Simulation summary

The reaction N-H* + HBpin → N-B(pin)* + H2 (HBpin = pinacolborane) on amorphous Si3N4 with 4.3 NH2 and 4.3 NH per nm² (1.16 nm² cell, gas at 10 Pa) was studied in transition-state theory on HSE06-D3(BJ)//r2SCAN+rVV10 (remark: r2SCAN+rVV10 missed its lab check on sticking probabilities; its edge-sharing tetrahedra may be unusually reactive; one patch of a glass that a learned potential made; the slab has a lower form), where its base-10 logarithm of the per-site net rate in s⁻¹ at 150 °C, assuming no competing reactions equals -1.5, its base-10 logarithm of the per-site net rate in s⁻¹ at 250 °C, assuming no competing reactions equals -1.6, its base-10 logarithm of the per-site net rate in s⁻¹ at 350 °C, assuming no competing reactions equals -1.6 and its base-10 logarithm of the per-site net rate in s⁻¹ at 450 °C, assuming no competing reactions equals -1.6.

The reaction O-H* + SiMe3(NEt2) → O-SiMe3* + HNEt2 (SiMe3(NEt2) = (diethylamino)trimethylsilane) on amorphous SiO2 with 4.1 OH/nm² (1.45 nm² periodic slab, gas held at 10 Pa) was studied in transition-state theory on rev-vdW-DF2//r2SCAN+rVV10 (remark: this method missed its lab check on sticking probabilities; one patch of a glass that a learned potential made; the adsorbed and transition states count from slightly different forms of the surface; the reference surface relaxed to a lower form; the slab has a lower form), where its base-10 logarithm of the per-site net rate in s⁻¹ at 150 °C, assuming no competing reactions equals 2.2, its base-10 logarithm of the per-site net rate in s⁻¹ at 250 °C, assuming no competing reactions equals 1.2, its base-10 logarithm of the per-site net rate in s⁻¹ at 350 °C, assuming no competing reactions equals 0.5 and its base-10 logarithm of the per-site net rate in s⁻¹ at 450 °C, assuming no competing reactions equals 0.0.

The reaction O-H* + HfCp(NMe2)3 → O-Hf(C5H5)(NMe2)2* + HNMe2 (HfCp(NMe2)3 = (cyclopentadienyl)tris(dimethylamido)hafnium) at a full inhibitor layer of butylamine (bound by BuNH2 + OH* → C4H10N* + H2O; 4.2 per nm²) on amorphous HfO2 with 6.7 OH per nm² (1.19 nm² cell, gas at 10 Pa) was studied in transition-state theory on ωB97M-V//r2SCAN+rVV10 (remark: not checked against measurements; a higher saddle may lie on the way; a spectator ligand has slipped on or left its metal; a surface atom is drawn up, over an unknown barrier; from a constrained structure, not a true saddle; one patch of a glass that a learned potential made; the separated products may be too high; the true top may be higher; with estimated vibrations), where its base-10 logarithm of the per-site net rate in s⁻¹ at 150 °C, assuming no competing reactions equals -33.3, its base-10 logarithm of the per-site net rate in s⁻¹ at 250 °C, assuming no competing reactions equals -28.3 and its base-10 logarithm of the per-site net rate in s⁻¹ at 350 °C, assuming no competing reactions equals -24.9.

The reaction [C6H17N2Si]* + Ru(EtCp)2 → EtCp* + [C6H17N2Si]Ru(EtCp)* (Ru(EtCp)2 = bis(ethylcyclopentadienyl)ruthenium) at a full inhibitor layer of bis(dimethylamino)dimethylsilane (bound by SiMe2(NMe2)2 → SiC6H17N2* + ½ H2; 1.9 per nm²) on bare Ru(0001) (1.57 nm² cell, gas at 10 Pa) was studied in transition-state theory on r2SCAN+rVV10 (remark: not checked against measurements; a structure isn't fully relaxed; from a constrained structure, not a true saddle; the final products' energy is unknown; with estimated vibrations), where its base-10 logarithm of the per-site net rate in s⁻¹ at 150 °C, assuming no competing reactions equals -43.9, its base-10 logarithm of the per-site net rate in s⁻¹ at 250 °C, assuming no competing reactions equals -35.8 and its base-10 logarithm of the per-site net rate in s⁻¹ at 350 °C, assuming no competing reactions equals -30.3.

The reaction MoCl5 → MoCl4* + Cl* at a full inhibitor layer of aniline (bound by aniline → C6H6N* + ½ H2; 2.0 per nm²) on clean W(110) surface (1.48 nm² periodic slab, gas held at 10 Pa) was studied in transition-state theory on optB88-vdW//r2SCAN+rVV10 (remark: not checked against measurements; an unconfirmed saddle; its electronic state is in doubt; other bonds change too; with estimated vibrations), where its base-10 logarithm of the per-site net rate in s⁻¹ at 250 °C, assuming no competing reactions equals 4.1, its base-10 logarithm of the per-site net rate in s⁻¹ at 400 °C, assuming no competing reactions equals 4.1 and its base-10 logarithm of the per-site net rate in s⁻¹ at 550 °C, assuming no competing reactions equals 4.0.